Task: estimate the rev-vdW-DF2 result for SiH3Cl adsorbed on Si-terminated NbSi2(10-12) precovered with 16.3 F per nm² (1.53 nm² cell) (remark: the surface itself rearranges; an adsorbed state may be short-lived; it may split as it lands; the layer has a lower arrangement that the search missed; may include a further rebuilding of the surface).
Answer: silicon–hydrogen bond length in the adsorbate 1.49 Å and silicon–chlorine bond length in the adsorbate 2.08 Å